- Au3Cu (Pm-3m), (111)-oriented surface, film thickness 6.9 Å: r²SCAN surface energy 0.97 J/m²
- Cu6Zn (C2/m), (100)-oriented surface, film thickness 10.3 Å: PET-OMat-S (machine-learned potential) surface energy 1.64 J/m²